We ran r²SCAN on the (1 1 2) facet of Li₄PbO₄ in Cmcm, No. 63 (Li termination above 2 O, from the bulk band edges) and found that its ionization energy is 6.18 eV.
When a substitutionally disordered alloy of CuₓAg₁₋ₓGaSe₂ (x = 0.5) in I4̄2d, No. 122 is calculated with r²SCAN, the formation enthalpy is -0.55 eV/atom.
When Ta₂CTeS in P3m1, No. 156 is calculated with r2SCAN+rVV10, the average volume per atom is 17.6 A^3/atom.
When an aluminum-for-silicon substitution (Al_{Si}) in Ba₅Si₂N₆ in P2₁2₁2₁, No. 19 (site 4a: 0.19 0.38 0.15) is calculated with r2SCAN with HSE06 band edges, the number of unpaired spins in charge state +2 is 1, the number of unpaired spins in charge state +1 is 0.00, the number of unpaired spins in charge state 0 is 1 and the number of unpaired spins in charge state -1 is 0.00.
We ran r2SCAN with HSE06 band edges on Ca vacancy in CaSiN2 in Pbca (site 8c at 0.24 0.51 0.57) and found that its ZPL (e⁻ capture at q = -1) is 3.91 eV, its structural relaxation energy after a defect of charge -1 captures an electron is 0.83 eV, its mean phonon energy Eph for capture of an electron by the -1 charge state is 78 meV, its lower bound on the Huang–Rhys factor S for electron capture in charge state -1 is 10.6, its classical barrier height Eb for radiationless electron capture at defect charge -1 is 2.87 eV and its PL peak position for radiative electron capture by the -1 charge state is 3.08 eV.
When a chlorine-for-oxygen substitution (Cl_{O}) in FrSc(SeO₄)₂ in P3̄, No. 147 (2d site at fractional coordinates 1/3, 2/3, 0.13, in equilibrium with the competing phases the host would decompose into) is calculated with r2SCAN with HSE06 band edges, the defect formation energy ΔHD,q (q = +1, EF = EV) is -0.65 eV, the defect formation energy ΔHD,q (q = 0, EF = EV) is 1.77 eV and the defect formation energy ΔHD,q (q = -1, EF = EV) is 4.84 eV.
We ran r2SCAN+U on the (1 1 0) facet of Sr₂FeNbO₆ in Fm3̄m, No. 225 (a half layer of O termination above Sr₂FeNbO₂) and found that its outward relaxation of surface O atoms relative to the slab center is -0.11 Å.
We ran r2SCAN+rVV10 on a substitutionally disordered alloy of W(S₁₋ₓTeₓ)₂ (x = 0.3635) in R3m, No. 160 and found that its ΔE_mix is 29.7 meV/atom, its solid-solution interaction parameter W is 0.193 eV per shared site, its density is 8.15 g/cm³ and its volume in excess of the Vegard's law prediction is 4.1 %.
We ran r²SCAN on the (10-10) surface of CoRu7 in P-6m2 (ending in 2 Ru over CoRu) and found that its work function φ is 4.68 eV.
We ran r2SCAN with HSE06 band edges on a tungsten-for-antimony substitution (W_{Sb}) in ordoñezite (ZnSb₂O₆) (remark: further charges may be stable) and found that its number of unpaired spins in charge state +1 is 0.00 and its number of unpaired spins in charge state 0 is 1.
We ran r²SCAN on the (1 0 1̄) facet of Ca₅Al₂Si₃O₁₄ in C2/c, No. 15 (Si termination above CaO, from the bulk band edges) and found that its ionization energy is 5.73 eV.
We ran r²SCAN on the (1 1 0) facet of Th₂Ge in I4/mcm, No. 140 (2 Th termination above Th) and found that its work function φ is 2.69 eV.
We ran r2SCAN+rVV10 with HSE06 band edges on a magnesium antisite on the cadmium site (Mg_{Cd}) in ordered Mg₀.₂Cd₀.₈Te in I4̄m2, No. 119 (4e position (0, 0, 0.4), grown under conditions most conducive to this defect) and found that its formation energy ΔEf with the Fermi level at the center of the bandgap is 0.01 eV.
We ran r2SCAN+rVV10 with HSE06 band edges on a copper interstitial (Cuᵢ) in CuAlTe₂ in I4̄2d, No. 122 and found that its trap level Et − Ev (1+/0) is 1.34 eV, its trap depth Ec − Et (1+/0) is 0.92 eV, its trap level Et − Ev (0/1-) is 1.46 eV and its trap depth Ec − Et (0/1-) is 0.80 eV.
When a lanthanum-for-strontium substitution (La_{Sr}) in ordered Sr₀.₅Ca₀.₅O in I4₁/amd, No. 141 is calculated with HSE06 (remark: further charges may be stable), the trap level Et − Ev (1+/0) is 5.00 eV and the trap depth Ec − Et (1+/0) is 0.02 eV.
We ran r²SCAN on the (1 1 2) facet of Sr₃SiO₅ in I4/mcm, No. 140 (a half layer of Sr termination above O) and found that its tensile surface stress τ averaged over in-plane directions is -0.1 N/m.
When the (1 0 1) facet of ScTiCu₄In₂ in P4/mmm, No. 123 (Cu termination above Cu and 2 In and, on the other side, ScTi termination above Cu) is calculated with r²SCAN, the mean E_surf is 1.69 J m-2 and the mean surface stress (fxx + fyy)/2 (tension positive) is 1.3 N/m.
When the (0 1 0) facet of double perovskite LiSm₂OsO₆ (O termination above O) is calculated with r²SCAN, the surface energy per unit area is 1.42 J m-2.
We ran r2SCAN+U on the (1̄ 1 1) facet of Ca₂Fe₃O₈ in P1̄, No. 2 (O termination above O and O, from the bulk band edges) and found that its ionization energy is 6.57 eV.
We ran r²SCAN on the (1 0 1) facet of Hf₃B₄ in Immm, No. 71 (B termination above Hf and B and, on the other side, Hf termination above B and B) and found that its mean E_surf is 3.33 J m-2 and its mean surface stress (fxx + fyy)/2 (tension positive) is 4.2 N/m.
When an oxygen vacancy (V_{O}) in β-Li₃PO₄ (Wyckoff position 2a at (0, 0.82, 0.83), chemical potentials most favourable to the defect) is calculated with r2SCAN with HSE06 band edges (remark: further charges may be stable), the defect formation energy ΔHD,q (q = +2, EF = EV) is -4.15 eV, the defect formation energy ΔHD,q (q = +1, EF = EV) is -1.69 eV and the defect formation energy ΔHD,q (q = 0, EF = EV) is 1.02 eV.
When the (01-12) surface of SrNiF6 in R-3m (ending in F over 2 F, from the bulk band edges) is calculated with HSE06, the ionization energy is 10.76 eV.
We ran r2SCAN with HSE06 band edges on Sc vacancy in ScWN3 in P21/m and found that its trap level Et − Ev (3+/2+) is 1.28 eV and its trap depth Ec − Et (3+/2+) is 1.30 eV.
When the (011̄5) facet of palmierite-type Sr₃V₂O₈ (O termination above 2 O, from the bulk band edges) is calculated with HSE06, the electron affinity is 2.51 eV.